DFT results

Crystal	Space group	Method	Theoretical onset above band gap [eV]	Onset of direct absorption at 10 per μm [eV]	Direct absorption at 589 nm [per μm]	Efficiency of an ideal solar cell 0.5 μm thick by direct absorption [%]
Bi3 Ca6 P1	P2$_{1}$/c, No. 14	r2SCAN+rVV10 shifted to the HSE06 gap	0.24	1.78	23	26.4